{"compound": "HfZr2TiO8", "space_group": "C222", "system": "(010) biaxial strain, ε∥ = +3%, ε⊥ = 0", "method": "DFT-PBEsol", "calculated E_gap [eV]": 2.73}
{"compound": "RuPt3Ni4Ge4", "space_group": "P3m1", "method": "TM", "calculated E_gap [eV]": 0.00}
{"compound": "Pb2CdSnTe4", "space_group": "P2/m", "method": "LAK", "calculated E_gap [eV]": 0.00}
{"compound": "FePt3Ni2", "space_group": "P1", "system": "P1 order", "method": "hybrid DFT (HSE06)", "calculated E_gap [eV]": 0.00}
{"compound": "MgLaNi2Bi2", "space_group": "P-3m1", "method": "DFT (LDA)", "calculated E_gap [eV]": 0.00}
{"compound": "KYHfTiO6", "space_group": "F-43m", "system": "at a pressure of 8 GPa", "method": "hybrid DFT (HSE06)", "calculated E_gap [eV]": 3.90}
{"compound": "YTi2S4I", "space_group": "P4/mmm", "system": "(001) in-plane biaxial strain of -2%", "method": "LAK", "calculated E_gap [eV]": 0.00}
{"compound": "Mg3Hg2SeTe4", "space_group": "R3m", "system": "(0001) in-plane biaxial strain of -2%", "method": "AM05", "calculated E_gap [eV]": 0.62}
{"compound": "TiMo2Se6", "space_group": "P3m1", "method": "HSE06+D3(BJ)", "calculated E_gap [eV]": 0.00}
{"compound": "Fe6GaTl", "space_group": "P4/mmm", "system": "(001) in-plane biaxial strain of -0.75%", "method": "hybrid DFT (HSE06)", "calculated E_gap [eV]": 0.00}
{"compound": "Ge4Si7C", "space_group": "P3m1", "system": "(0001) in-plane biaxial strain of +0.75%", "method": "GFN1-xTB (tight binding)", "remark": "doubtful: the gap is so narrow that the bands may be crossed or inverted", "calculated E_gap [eV]": 0.11}
{"compound": "Ba2LaRuO6", "space_group": "R-3", "system": "uniaxial strain ε = +3% along [0001]", "method": "evGW@r2SCAN", "calculated E_gap [eV]": 2.48}